Relaxed structures from a DFT study of Sn at the coincidence interface of Ir(111) with Ti-terminated TiN(111)

They can include metastable forms and reference structures, such as a clean host or a free molecule. Learned potentials proposed many of the starting structures, and made any amorphous part.

A slab (Ir96N39SnTi52, net moment 6.6 μB), relaxed in r2SCAN with the first 42 atoms held:
188
Lattice="10.8748 0 0 -5.4374 9.4178 0 0 0 33.45" pbc="T T F"
N 9.21 0.513 12.511
N 1.273 1.18 12.511
N 4.221 1.892 12.548
N 7.12 2.71 12.548
N -0.82 3.412 12.482
N 2.065 4.091 12.491
N 4.962 4.812 12.548
N -2.931 5.579 12.491
N -0.003 6.277 12.458
N 2.887 7.002 12.482
N 5.82 7.72 12.511
N -2.076 8.417 12.482
N 0.857 9.162 12.491
Ti 2.953 0.66 13.664
Ti 5.983 1.402 13.664
Ti 8.821 2.228 13.664
Ti 0.802 2.857 13.676
Ti 3.657 3.531 13.664
Ti 6.663 4.481 13.664
Ti -1.256 5.127 13.667
Ti 1.619 5.767 13.667
Ti 4.529 6.525 13.664
Ti -3.367 7.29 13.676
Ti -0.372 7.937 13.667
Ti 2.556 8.684 13.676
Ti 5.435 9.417 13.651
Ir -0.034 1.551 15.805
Ir -1.351 3.859 15.848
Ir -0.003 6.277 15.814
Ir 2.764 6.319 15.848
Ir 4.106 8.614 15.805
Ir -4.081 8.667 15.805
Ir -1.423 8.653 15.848
Ir 8.103 1.493 15.865
Ir 2.675 1.649 15.865
Ir 1.406 3.979 15.853
Ir -2.698 6.206 15.853
Ir 5.525 6.271 15.865
Ir 1.283 8.647 15.853
Ir 5.364 1.596 15.988
Ir 6.804 3.847 15.988
Ir 4.135 3.97 15.988
Sn -0.013 6.28 4.251
Ti 10.871 -0.001 6.488
Ti 2.921 0.726 6.499
Ti 5.847 1.445 6.507
Ti 8.779 2.168 6.499
Ti 0.826 2.916 6.489
Ti 3.761 3.626 6.508
Ti 6.693 4.342 6.507
Ti -1.25 5.076 6.514
Ti 1.658 5.799 6.513
Ti 4.601 6.52 6.499
Ti -3.329 7.239 6.489
Ti -0.421 7.958 6.514
Ti 2.491 8.677 6.489
N 4.591 0.255 7.615
N 7.527 0.964 7.607
N -0.417 1.69 7.601
N 2.504 2.413 7.607
N 5.434 3.138 7.616
N 8.352 3.85 7.615
N 0.417 4.582 7.626
N 3.358 5.309 7.614
N 6.271 6.037 7.607
N -1.682 6.761 7.626
N 1.254 7.489 7.626
N 4.176 8.213 7.601
N -3.77 8.929 7.601
Ti 9.197 0.48 8.81
Ti 1.251 1.208 8.81
Ti 4.183 1.928 8.827
Ti 7.108 2.66 8.827
Ti -0.85 3.377 8.825
Ti 2.095 4.1 8.823
Ti 5.011 4.827 8.826
Ti -2.938 5.549 8.824
Ti -0.003 6.277 8.817
Ti 2.932 6.994 8.824
Ti 5.854 7.725 8.809
Ti -2.092 8.461 8.824
Ti 0.833 9.183 8.824
N 2.927 0.718 10.066
N 5.854 1.452 10.076
N 8.783 2.177 10.066
N 0.84 2.893 10.056
N 3.764 3.617 10.076
N 6.684 4.345 10.076
N -1.262 5.067 10.058
N 1.674 5.792 10.058
N 4.592 6.519 10.065
N -3.356 7.239 10.056
N -0.422 7.972 10.059
N 2.506 8.699 10.056
N 5.434 9.416 10.059
Ti 4.613 0.233 11.322
Ti 7.544 0.977 11.31
Ti -0.409 1.695 11.295
Ti 2.508 2.391 11.31
Ti 5.434 3.138 11.348
Ti 8.361 3.878 11.322
Ti 0.423 4.585 11.308
Ti 3.329 5.302 11.322
Ti 6.251 6.045 11.31
Ti -1.681 6.754 11.308
Ti 1.25 7.492 11.308
Ti 4.168 8.217 11.295
Ti -3.769 8.919 11.295
Ir 1.344 0.803 18.115
Ir 9.502 0.763 18.115
Ir 0.006 3.152 18.119
Ir -1.343 5.479 18.135
Ir 1.357 5.517 18.135
Ir -2.714 7.833 18.119
Ir -0.025 7.837 18.136
Ir 2.699 7.848 18.119
Ir 5.457 7.848 18.115
Ir 4.033 0.782 18.155
Ir 6.756 0.759 18.152
Ir 5.434 3.138 18.193
Ir 8.176 3.102 18.156
Ir 2.713 3.184 18.151
Ir 4.094 5.53 18.155
Ir 6.833 5.472 18.151
Ir 8.152 0 20.343
Ir -1.349 2.341 20.345
Ir 1.36 2.354 20.343
Ir 0.008 4.705 20.344
Ir -1.369 7.055 20.344
Ir 1.354 7.072 20.344
Ir 4.08 7.079 20.345
Ir 6.795 7.06 20.343
Ir -2.737 9.412 20.345
Ir 5.435 9.417 20.334
Ir 6.797 2.344 20.364
Ir 4.067 2.356 20.364
Ir -2.708 4.693 20.354
Ir 2.723 4.726 20.354
Ir 5.442 4.714 20.364
Ir -0.021 9.413 20.354
Ir -0.001 1.566 22.577
Ir 2.712 1.566 22.578
Ir 5.434 1.566 22.578
Ir 8.158 1.566 22.578
Ir -1.359 3.921 22.571
Ir 1.357 3.922 22.57
Ir 4.074 3.925 22.578
Ir 6.797 3.923 22.578
Ir -2.721 6.278 22.57
Ir -0.003 6.277 22.564
Ir 2.717 6.281 22.571
Ir 5.435 6.282 22.578
Ir -4.083 8.632 22.577
Ir -1.365 8.631 22.571
Ir 1.358 8.632 22.57
Ir 4.077 8.634 22.577
Ir 1.357 0.783 24.786
Ir 4.075 0.782 24.783
Ir 6.795 0.783 24.783
Ir 9.515 0.783 24.787
Ir 0 3.138 24.782
Ir 2.716 3.139 24.782
Ir 5.436 3.138 24.784
Ir 8.156 3.137 24.783
Ir -1.359 5.491 24.779
Ir 1.357 5.495 24.779
Ir 4.076 5.495 24.783
Ir 6.796 5.493 24.782
Ir -2.721 7.845 24.782
Ir -0.004 7.846 24.779
Ir 2.715 7.849 24.783
Ir 5.435 7.848 24.787
Ir 8.154 0.001 26.956
Ir -1.359 2.354 26.956
Ir 1.36 2.353 26.956
Ir 4.077 2.353 26.954
Ir 6.795 2.354 26.954
Ir 0.001 4.707 26.952
Ir 2.718 4.708 26.953
Ir 5.436 4.707 26.954
Ir 8.155 4.706 26.953
Ir -1.361 7.061 26.952
Ir 1.357 7.063 26.952
Ir 4.076 7.063 26.955
Ir 6.794 7.06 26.955
Ir -2.72 9.415 26.956
Ir -0.003 9.417 26.953
Ir 5.436 9.417 26.958

A slab (Ir96N39SnTi52, net moment 8.3 μB), relaxed in r2SCAN with the first 42 atoms held:
188
Lattice="10.8748 0 0 -5.4374 9.4178 0 0 0 33.45" pbc="T T F"
N 9.21 0.513 12.511
N 1.273 1.18 12.511
N 4.221 1.892 12.548
N 7.12 2.71 12.548
N -0.82 3.412 12.482
N 2.065 4.091 12.491
N 4.962 4.812 12.548
N -2.931 5.579 12.491
N -0.003 6.277 12.458
N 2.887 7.002 12.482
N 5.82 7.72 12.511
N -2.076 8.417 12.482
N 0.857 9.162 12.491
Ti 2.953 0.66 13.664
Ti 5.983 1.402 13.664
Ti 8.821 2.228 13.664
Ti 0.802 2.857 13.676
Ti 3.657 3.531 13.664
Ti 6.663 4.481 13.664
Ti -1.256 5.127 13.667
Ti 1.619 5.767 13.667
Ti 4.529 6.525 13.664
Ti -3.367 7.29 13.676
Ti -0.372 7.937 13.667
Ti 2.556 8.684 13.676
Ti 5.435 9.417 13.651
Ir -0.034 1.551 15.805
Ir -1.351 3.859 15.848
Ir -0.003 6.277 15.814
Ir 2.764 6.319 15.848
Ir 4.106 8.614 15.805
Ir -4.081 8.667 15.805
Ir -1.423 8.653 15.848
Ir 8.103 1.493 15.865
Ir 2.675 1.649 15.865
Ir 1.406 3.979 15.853
Ir -2.698 6.206 15.853
Ir 5.525 6.271 15.865
Ir 1.283 8.647 15.853
Ir 5.364 1.596 15.988
Ir 6.804 3.847 15.988
Ir 4.135 3.97 15.988
Ti 2.924 0.724 6.503
Ti 5.852 1.449 6.509
Ti 8.779 2.172 6.503
Ti 0.834 2.896 6.502
Ti 3.762 3.62 6.509
Ti 6.688 4.344 6.509
Ti -1.259 5.067 6.503
Ti 1.672 5.795 6.503
Ti 4.598 6.518 6.503
Ti -3.351 7.243 6.502
Ti -0.424 7.969 6.503
Ti 2.506 8.693 6.502
Ti 5.434 9.417 6.5
N 4.599 0.241 7.615
N 7.526 0.968 7.615
N -0.419 1.69 7.61
N 2.51 2.411 7.615
N 5.434 3.138 7.619
N 8.361 3.863 7.615
N 0.416 4.585 7.61
N 3.343 5.31 7.615
N 6.267 6.034 7.615
N -1.678 6.76 7.61
N 1.252 7.486 7.61
N 4.178 8.21 7.61
N -3.768 8.931 7.61
Ti 9.199 0.485 8.817
Ti 1.255 1.204 8.817
Ti 4.185 1.93 8.829
Ti 7.106 2.66 8.829
Ti -0.842 3.381 8.82
Ti 2.087 4.098 8.818
Ti 5.013 4.824 8.829
Ti -2.935 5.556 8.818
Ti -0.003 6.277 8.812
Ti 2.925 6.998 8.819
Ti 5.85 7.725 8.817
Ti -2.091 8.452 8.82
Ti 0.839 9.177 8.818
N 2.929 0.716 10.066
N 5.856 1.452 10.076
N 8.784 2.179 10.066
N 0.84 2.892 10.06
N 3.763 3.615 10.076
N 6.683 4.346 10.076
N -1.259 5.07 10.054
N 1.67 5.793 10.054
N 4.59 6.518 10.066
N -3.356 7.239 10.06
N -0.421 7.968 10.054
N 2.506 8.7 10.06
N 5.434 9.416 10.063
Ti 4.613 0.233 11.319
Ti 7.543 0.977 11.312
Ti -0.409 1.695 11.296
Ti 2.509 2.392 11.312
Ti 8.36 3.878 11.319
Ti 0.423 4.586 11.309
Ti 3.33 5.301 11.318
Ti 6.251 6.043 11.312
Ti -1.68 6.753 11.309
Ti 1.249 7.491 11.309
Ti 4.168 8.217 11.297
Ti -3.768 8.919 11.297
Ti 5.434 3.138 11.352
Ir 1.344 0.803 18.113
Ir 9.502 0.763 18.114
Ir 0.006 3.152 18.117
Ir 2.713 3.184 18.15
Ir -1.344 5.479 18.136
Ir 1.357 5.517 18.134
Ir -2.714 7.833 18.118
Ir -0.025 7.837 18.135
Ir 2.698 7.848 18.118
Ir 5.457 7.848 18.114
Ir 4.033 0.782 18.154
Ir 6.756 0.76 18.152
Ir 5.432 3.137 18.196
Ir 8.177 3.102 18.159
Ir 4.094 5.53 18.156
Ir 6.833 5.473 18.155
Ir 10.873 -0.001 20.333
Ir -1.348 2.34 20.343
Ir 1.359 2.352 20.343
Ir 0.009 4.704 20.344
Ir -1.369 7.056 20.344
Ir 1.354 7.072 20.344
Ir 4.078 7.08 20.345
Ir 6.794 7.062 20.341
Ir -2.739 9.413 20.345
Ir 2.715 9.417 20.343
Ir 6.797 2.342 20.368
Ir 4.065 2.356 20.362
Ir -2.707 4.694 20.358
Ir 2.721 4.726 20.354
Ir 5.44 4.715 20.368
Ir -0.022 9.412 20.354
Ir -0.003 1.567 22.576
Ir 2.714 1.567 22.577
Ir 5.436 1.568 22.575
Ir 8.156 1.568 22.574
Ir -1.363 3.921 22.568
Ir 1.356 3.92 22.569
Ir 4.077 3.925 22.575
Ir 6.797 3.923 22.585
Ir -2.722 6.274 22.567
Ir -0.005 6.276 22.564
Ir 2.718 6.279 22.57
Ir 5.436 6.279 22.575
Ir -4.084 8.629 22.576
Ir -1.367 8.631 22.569
Ir 1.357 8.634 22.57
Ir 4.078 8.635 22.575
Ir 1.357 0.783 24.808
Ir 4.065 0.786 24.781
Ir 6.795 0.781 24.785
Ir 9.525 0.786 24.785
Ir 0.001 3.127 24.78
Ir 2.715 3.128 24.781
Ir 5.43 3.135 24.786
Ir 8.161 3.134 24.785
Ir -1.359 5.491 24.782
Ir 1.357 5.491 24.772
Ir 4.074 5.495 24.785
Ir 6.795 5.499 24.785
Ir -0.007 7.847 24.773
Ir 2.718 7.85 24.776
Ir -2.73 7.852 24.78
Ir 5.443 7.855 24.785
Ir -0.001 4.713 26.95
Ir -1.355 7.057 26.949
Ir 1.358 7.063 26.945
Ir 8.149 -0.001 26.954
Ir 1.358 2.409 27.005
Ir 4.091 2.36 26.953
Ir 6.795 2.354 26.953
Ir 9.5 2.363 26.953
Ir 2.719 4.715 26.951
Ir 5.435 4.707 26.953
Ir 8.154 4.707 26.952
Ir 6.795 7.042 26.953
Ir 4.071 7.059 26.953
Ir -2.671 9.386 27.004
Ir 0.004 9.413 26.95
Ir 5.388 9.389 27.007
Sn 1.363 0.781 29.157

A slab (Ir95N39SnTi52, net moment 8.3 μB), relaxed in r2SCAN with the first 42 atoms held:
187
Lattice="10.8748 0 0 -5.4374 9.4178 0 0 0 33.45" pbc="T T F"
N 9.21 0.513 12.511
N 1.273 1.18 12.511
N 4.221 1.892 12.548
N 7.12 2.71 12.548
N -0.82 3.412 12.482
N 2.065 4.091 12.491
N 4.962 4.812 12.548
N -2.931 5.579 12.491
N -0.003 6.277 12.458
N 2.887 7.002 12.482
N 5.82 7.72 12.511
N -2.076 8.417 12.482
N 0.857 9.162 12.491
Ti 2.953 0.66 13.664
Ti 5.983 1.402 13.664
Ti 8.821 2.228 13.664
Ti 0.802 2.857 13.676
Ti 3.657 3.531 13.664
Ti 6.663 4.481 13.664
Ti -1.256 5.127 13.667
Ti 1.619 5.767 13.667
Ti 4.529 6.525 13.664
Ti -3.367 7.29 13.676
Ti -0.372 7.937 13.667
Ti 2.556 8.684 13.676
Ti 5.435 9.417 13.651
Ir -0.034 1.551 15.805
Ir -1.351 3.859 15.848
Ir -0.003 6.277 15.814
Ir 2.764 6.319 15.848
Ir 4.106 8.614 15.805
Ir -4.081 8.667 15.805
Ir -1.423 8.653 15.848
Ir 8.103 1.493 15.865
Ir 2.675 1.649 15.865
Ir 1.406 3.979 15.853
Ir -2.698 6.206 15.853
Ir 5.525 6.271 15.865
Ir 1.283 8.647 15.853
Ir 5.364 1.596 15.988
Ir 6.804 3.847 15.988
Ir 4.135 3.97 15.988
Ti 2.924 0.724 6.503
Ti 5.852 1.448 6.509
Ti 8.778 2.172 6.503
Ti 0.834 2.896 6.502
Ti 3.762 3.62 6.509
Ti 6.687 4.344 6.508
Ti -1.259 5.067 6.503
Ti 1.672 5.795 6.503
Ti 4.598 6.518 6.503
Ti -3.351 7.243 6.502
Ti -0.423 7.97 6.503
Ti 2.506 8.693 6.502
Ti 5.434 9.417 6.5
N 4.599 0.241 7.615
N 7.526 0.969 7.615
N -0.419 1.69 7.61
N 2.51 2.411 7.615
N 5.434 3.138 7.619
N 8.36 3.863 7.615
N 0.416 4.585 7.61
N 3.344 5.309 7.615
N 6.267 6.034 7.615
N -1.678 6.76 7.61
N 1.252 7.486 7.61
N 4.178 8.21 7.61
N -3.768 8.931 7.61
Ti 9.199 0.485 8.817
Ti 1.255 1.204 8.817
Ti 4.185 1.93 8.829
Ti 7.106 2.66 8.829
Ti -0.842 3.381 8.82
Ti 2.087 4.098 8.818
Ti 5.013 4.824 8.829
Ti -2.935 5.556 8.818
Ti -0.003 6.277 8.812
Ti 2.925 6.998 8.82
Ti 5.85 7.725 8.817
Ti -2.091 8.452 8.82
Ti 0.839 9.177 8.818
N 2.93 0.716 10.066
N 5.856 1.452 10.076
N 8.784 2.179 10.066
N 0.84 2.892 10.06
N 3.763 3.615 10.076
N 6.683 4.346 10.075
N -1.259 5.07 10.054
N 1.67 5.793 10.055
N 4.589 6.518 10.066
N -3.356 7.239 10.06
N -0.421 7.968 10.055
N 2.507 8.7 10.06
N 5.434 9.416 10.063
Ti 4.613 0.233 11.319
Ti 7.543 0.977 11.312
Ti -0.409 1.695 11.297
Ti 2.509 2.392 11.312
Ti 8.361 3.879 11.319
Ti 0.423 4.585 11.309
Ti 3.33 5.302 11.319
Ti 6.251 6.044 11.312
Ti -1.681 6.753 11.31
Ti 1.249 7.492 11.309
Ti 4.168 8.217 11.297
Ti -3.768 8.919 11.296
Ti 5.434 3.137 11.352
Ir 1.346 0.805 18.116
Ir 9.502 0.769 18.119
Ir 0.007 3.153 18.115
Ir -1.342 5.48 18.139
Ir 1.357 5.517 18.131
Ir 6.833 5.472 18.148
Ir -2.713 7.834 18.115
Ir -0.026 7.839 18.132
Ir 2.695 7.846 18.122
Ir 5.461 7.846 18.118
Ir 4.033 0.783 18.156
Ir 6.754 0.762 18.152
Ir 5.434 3.139 18.194
Ir 8.175 3.103 18.152
Ir 2.713 3.183 18.151
Ir 4.094 5.527 18.157
Ir 8.152 0.001 20.344
Ir 9.527 2.332 20.334
Ir 1.36 2.355 20.344
Ir 0.007 4.705 20.345
Ir -1.369 7.054 20.344
Ir 1.363 7.079 20.334
Ir 4.08 7.08 20.345
Ir 6.787 7.066 20.332
Ir -2.737 9.413 20.346
Ir 5.434 9.416 20.334
Ir 6.796 2.345 20.365
Ir 4.067 2.358 20.365
Ir -2.708 4.693 20.354
Ir 2.723 4.726 20.355
Ir 5.442 4.715 20.365
Ir -0.022 9.415 20.354
Ir -1.358 3.895 22.547
Ir -2.743 6.29 22.547
Ir 0.021 6.291 22.538
Ir 0.001 1.563 22.578
Ir 2.712 1.566 22.581
Ir 5.435 1.566 22.581
Ir 8.156 1.563 22.58
Ir 1.351 3.925 22.577
Ir 4.074 3.926 22.581
Ir 6.804 3.928 22.583
Ir 2.721 6.281 22.573
Ir 5.432 6.282 22.58
Ir -4.085 8.636 22.579
Ir -1.365 8.624 22.577
Ir 1.359 8.635 22.572
Ir 4.078 8.634 22.579
Ir 1.358 0.783 24.793
Ir 4.075 0.786 24.789
Ir 6.793 0.783 24.787
Ir 9.515 0.777 24.792
Ir 0.018 3.103 24.798
Ir 2.719 3.138 24.788
Ir 5.433 3.137 24.789
Ir 8.136 3.099 24.798
Sn -1.36 5.491 24.813
Ir 1.398 5.498 24.794
Ir 4.076 5.495 24.789
Ir 6.756 5.494 24.797
Ir -2.742 7.88 24.797
Ir 0.018 7.881 24.794
Ir 2.721 7.852 24.788
Ir 5.431 7.851 24.791
Ir 2.712 0.004 26.97
Ir 5.438 0.006 26.966
Ir 8.154 0 26.961
Ir 1.364 2.346 26.971
Ir 6.792 2.347 26.97
Ir -1.361 2.364 26.969
Ir 4.076 2.353 26.964
Ir 0.022 4.694 27.005
Ir 2.726 4.709 26.966
Ir 5.428 4.709 26.969
Ir 8.132 4.695 27.005
Ir -4.072 7.055 26.969
Ir -1.361 7.087 27.005
Ir 1.347 7.059 26.965
Ir 4.076 7.064 26.961
Ir 5.435 9.417 26.963

A slab (Ir96N39SnTi52, net moment 6.7 μB), relaxed in r2SCAN with the first 42 atoms held:
188
Lattice="10.8748 0 0 -5.4374 9.4178 0 0 0 33.45" pbc="T T F"
N 9.21 0.513 12.511
N 1.273 1.18 12.511
N 4.221 1.892 12.548
N 7.12 2.71 12.548
N -0.82 3.412 12.482
N 2.065 4.091 12.491
N 4.962 4.812 12.548
N -2.931 5.579 12.491
N -0.003 6.277 12.458
N 2.887 7.002 12.482
N 5.82 7.72 12.511
N -2.076 8.417 12.482
N 0.857 9.162 12.491
Ti 2.953 0.66 13.664
Ti 5.983 1.402 13.664
Ti 8.821 2.228 13.664
Ti 0.802 2.857 13.676
Ti 3.657 3.531 13.664
Ti 6.663 4.481 13.664
Ti -1.256 5.127 13.667
Ti 1.619 5.767 13.667
Ti 4.529 6.525 13.664
Ti -3.367 7.29 13.676
Ti -0.372 7.937 13.667
Ti 2.556 8.684 13.676
Ti 5.435 9.417 13.651
Ir -0.034 1.551 15.805
Ir -1.351 3.859 15.848
Ir -0.003 6.277 15.814
Ir 2.764 6.319 15.848
Ir 4.106 8.614 15.805
Ir -4.081 8.667 15.805
Ir -1.423 8.653 15.848
Ir 8.103 1.493 15.865
Ir 2.675 1.649 15.865
Ir 1.406 3.979 15.853
Ir -2.698 6.206 15.853
Ir 5.525 6.271 15.865
Ir 1.283 8.647 15.853
Ir 5.364 1.596 15.988
Ir 6.804 3.847 15.988
Ir 4.135 3.97 15.988
Sn 5.437 3.139 4.244
Ti 2.936 0.735 6.491
Ti 5.846 1.471 6.536
Ti 8.765 2.175 6.49
Ti 0.836 2.901 6.495
Ti 3.785 3.614 6.536
Ti 6.67 4.328 6.537
Ti -1.259 5.076 6.499
Ti 1.664 5.79 6.499
Ti 4.602 6.504 6.491
Ti -3.347 7.238 6.495
Ti -0.415 7.965 6.499
Ti 2.5 8.692 6.495
Ti 5.434 9.416 6.488
N 4.593 0.234 7.612
N 7.534 0.966 7.612
N -0.421 1.692 7.595
N 2.504 2.405 7.612
N 8.37 3.861 7.611
N 0.413 4.586 7.609
N 3.34 5.318 7.611
N 6.265 6.042 7.612
N -1.676 6.763 7.609
N 1.254 7.483 7.609
N 4.177 8.208 7.595
N -3.765 8.932 7.595
N 5.434 3.138 7.687
Ti 9.201 0.484 8.809
Ti 1.253 1.203 8.809
Ti 4.176 1.92 8.843
Ti 7.118 2.657 8.843
Ti -0.842 3.379 8.813
Ti 2.089 4.097 8.818
Ti 5.009 4.836 8.843
Ti -2.936 5.556 8.818
Ti -0.003 6.277 8.81
Ti 2.927 7 8.813
Ti 5.849 7.726 8.809
Ti -2.093 8.453 8.814
Ti 0.839 9.178 8.818
N 2.925 0.713 10.067
N 5.857 1.449 10.08
N 8.789 2.178 10.067
N 0.841 2.89 10.058
N 3.761 3.616 10.08
N 6.686 4.348 10.08
N -1.258 5.069 10.053
N 1.67 5.794 10.053
N 4.589 6.523 10.067
N -3.358 7.24 10.058
N -0.422 7.967 10.053
N 2.508 8.701 10.058
N 5.434 9.416 10.06
Ti 4.614 0.231 11.321
Ti 7.543 0.975 11.313
Ti -0.41 1.694 11.293
Ti 2.507 2.392 11.313
Ti 8.362 3.88 11.32
Ti 0.423 4.585 11.307
Ti 3.327 5.302 11.32
Ti 6.252 6.045 11.313
Ti -1.681 6.754 11.307
Ti 1.249 7.492 11.307
Ti 4.169 8.216 11.293
Ti -3.768 8.92 11.293
Ti 5.434 3.138 11.353
Ir 1.344 0.803 18.115
Ir 9.502 0.763 18.115
Ir 0.006 3.153 18.119
Ir -1.343 5.479 18.135
Ir 1.357 5.517 18.135
Ir -2.714 7.833 18.119
Ir -0.025 7.837 18.136
Ir 2.699 7.848 18.119
Ir 5.457 7.848 18.115
Ir 4.033 0.782 18.155
Ir 6.756 0.759 18.152
Ir 5.434 3.138 18.193
Ir 8.176 3.103 18.156
Ir 2.713 3.184 18.151
Ir 4.094 5.53 18.155
Ir 6.833 5.472 18.151
Ir 8.152 0 20.343
Ir -1.349 2.342 20.345
Ir 1.36 2.354 20.343
Ir 0.008 4.705 20.344
Ir -1.369 7.055 20.344
Ir 1.354 7.072 20.345
Ir 4.08 7.079 20.345
Ir 6.795 7.06 20.343
Ir -2.737 9.412 20.345
Ir 5.435 9.417 20.334
Ir 6.797 2.344 20.364
Ir 4.067 2.356 20.364
Ir -2.708 4.693 20.354
Ir 2.723 4.726 20.354
Ir 5.442 4.714 20.364
Ir -0.021 9.413 20.354
Ir -0.001 1.566 22.577
Ir 2.713 1.566 22.578
Ir 5.434 1.566 22.578
Ir 8.158 1.566 22.578
Ir -1.359 3.921 22.571
Ir 1.357 3.922 22.57
Ir 4.074 3.925 22.578
Ir 6.797 3.923 22.578
Ir -2.721 6.278 22.57
Ir -0.002 6.277 22.564
Ir 2.717 6.281 22.571
Ir 5.435 6.282 22.578
Ir -4.083 8.632 22.577
Ir -1.365 8.631 22.571
Ir 1.358 8.632 22.57
Ir 4.077 8.634 22.577
Ir 1.357 0.783 24.786
Ir 4.075 0.782 24.783
Ir 6.795 0.783 24.783
Ir 9.515 0.783 24.787
Ir 0 3.138 24.782
Ir 2.716 3.139 24.782
Ir 5.436 3.138 24.784
Ir 8.157 3.137 24.783
Ir -1.359 5.491 24.78
Ir 1.357 5.495 24.779
Ir 4.076 5.495 24.783
Ir 6.796 5.493 24.782
Ir -2.721 7.845 24.782
Ir -0.004 7.846 24.779
Ir 2.715 7.849 24.783
Ir 5.435 7.848 24.787
Ir 8.154 0.001 26.956
Ir -1.359 2.354 26.956
Ir 1.361 2.353 26.956
Ir 4.077 2.353 26.954
Ir 6.795 2.353 26.954
Ir 0.001 4.707 26.952
Ir 2.718 4.708 26.953
Ir 5.436 4.707 26.954
Ir 8.155 4.706 26.953
Ir -1.361 7.06 26.952
Ir 1.357 7.063 26.952
Ir 4.076 7.063 26.955
Ir 6.794 7.06 26.956
Ir -2.72 9.415 26.956
Ir -0.003 9.417 26.953
Ir 5.436 9.417 26.958
